DFT (PBEsol) gives grain-boundary diffusion of Ga along the Σ11 (113)[11̄0] symmetric tilt boundary of fcc Ir (remark: the same calculation in r2SCAN missed its lab check) a substitutional Ga energy relative to the most stable Ga site there of 0.00 eV and an energy of the Ga–vacancy complex on Ir sites above the most stable Ga configuration there of 1.36 eV.
ωB97M-V//r2SCAN+rVV10 predicts that the etch reaction CaO(s) + 2 HCOOH(g) → Ca(HCOO)2(g) + H2O(g) of solid CaO (space group Fm-3m) (remark: only r2SCAN+rVV10 has a lab check's verdict) has an energy change of the overall reaction per etched atom of 0.59 eV.
HISS + one-dimensional multiphonon theory with HSE06 coupling gives the (V_{Al}–Sc_{Al}) defect complex in wurtzite AlN (net spin 3 μB at charge 0 and 2 μB at charge -1) (remark: the spin is unsure; the carrier changes its orbital on the way; from an extrapolated curve; other routes probably dominate; depends on where the coupling is taken; such values missed their lab check badly, and real capture can be far faster) a hole capture cross section by direct multiphonon emission at 300 K for the defect in charge state -1 of 4.1e-18 cm².
HSE06 hybrid DFT predicts that an O vacancy with added F near the interface of orthorhombic Hf0.5Zr0.5O2(100) on amorphous SiO2 (0.3 Å into the orthorhombic Hf0.5Zr0.5O2 from interface 2) (remark: one site in one model; the defect moves or rebonds away from this site) has a net spin magnetic moment in charge state +1 of 0.00 μB, a nearest-neighbor distance of the F atom, to Hf, charge state +1 of 2.066 Å and an IAO partial charge on F (charge state +1) of -0.47 e.